Calculated properties

Q: What does DFT (r2SCAN) give for the Sc₂ZnN (041) surface (Cmcm)?
A: The electron work function is 3.83 eV.